formula & case & functional & remark & a$_{iso}$(¹¹⁹Sn) [MHz] & anisotropic ¹¹⁹Sn hyperfine coupling constant b (A∥ = a + 2b) [MHz] \\
\hline
rutile SnO$_{2}$ & Al–Ta complex (Al$_\text{Sn}$–Ta$_\text{Sn}$), charge +1, spin 1/2, about Cs symmetry, nucleus: Sn with 6 O at 2.01 to 2.21 Å, 2.21 Å from the atom with the most spin & DD-PBE0 on HSE06 geometries & the isotropic part lacks core polarization & 94.1 & 4.69 \\